DFT results

r2SCAN+rVV10 run on amorphous HfO2 with 6.7 OH per nm², reaction ZrCp(NMe2)3 → Zr(C5H5)(NMe2)2* + NMe2* (ZrCp(NMe2)3 = (cyclopentadienyl)tris(dimethylamido)zirconium), 1.19 nm² cell (remark: one patch of a glass that a learned potential made) finished: d_Zr-O (new bond, product state) = 2.37 Å, d_N-Hf (new bond, product state) = 2.13 Å
r2SCAN+rVV10 run on hydroxylated monoclinic ZrO2(-111) with 4.5×10¹⁴ cm⁻² bridging OH groups, reaction OH* + MeSO3H → O3SMe* + H2O (surface group's replacement), 1.33 nm² surface cell (remark: the product isn't quite the equation's) finished: r(Zr-O), bond formed, in the product geometry = 2.30 Å
r2SCAN+rVV10 run on α-cristobalite SiO2(101) terminated by 4.9 non-geminal single silanol groups per nm², reaction O-H* + ZrCp(NMe2)3 → O-Zr(C5H5)(NMe2)2* + HNMe2 (first ligand exchange), 1.63 nm² surface cell finished: r(Zr-O), bond formed, in the product geometry = 2.03 Å